Calculated properties

| Compound | Symmetry | System | Theory | Density of states within about 0.4 eV of the Fermi energy [states/eV per atom] |
|---|---|---|---|---|
| Ge7Mo3SiTa | Pm | W_Mo (next to 9 Ge), 1 out of 6 | HSEsol | 0.171 |